DFT results

Compound  Symmetry  Method  Volume per atom [A^3/atom]
triclinic Mn1 O7 Ru1 S1  P1̄  HSE06+D3  12
SrFe4V2O12  R-3  r2SCAN+U  12
tetragonal Ba4 Fe1 Mn1 Nb1 O12 Sb1  P4₂mc  r²SCAN  13
SrFeAsO  Pm  r²SCAN  18